Simulation summary

Within MACE-MPA-0 (machine-learned potential), Al3ScZn2O8 (Cm) is found to have a bulk modulus K of 183 GPa.

Within AM05, MnCoPd2Ni2 (P2/m) (+1.5% uniaxial strain along [010]) is found to have a DOS within ~0.2 eV of EF of 1.153 states/eV per atom, a spin polarisation in the vicinity of the Fermi level of -29.56 % and a maximum site-projected spin moment of 3.245 Bohr magnetons.

Within PET-MAD-S 1.6 (machine-learned potential), Al3Ga2PdZn3 (P-62m) is found to have an enthalpy of formation of -0.13 eV per atom.

Li2GeTe3 (Cm) (Cm order) was studied in WC, where its electron effective mass m* equals 0.17 m₀.

Within PBEsol, PtCo2SiGe (Amm2) (6 GPa) is found to have an a of 5.069 Å, a length of lattice vector b of 3.403 Å, a cell parameter along the c axis of 7.767 Å, a ρ of 10.26 g/cm³, a mean nearest-neighbour distance of 2.344 Å and a minimum distance from Co to its nearest neighbors of 2.286 Å.

Within r2SCAN, C15 Ni2Y is found to have a softest optical mode frequency at q = 0 (negative if unstable) of 128.8 cm-1.

Within PET-OMat-S (machine-learned potential), PbHg4Te5 (R-3m) is found to have an atomic volume of 30.3 Å^3/atom.

Pt3GeS4 (Pmm2) was studied in N12, where its atomic volume equals 18.8 Å^3/atom.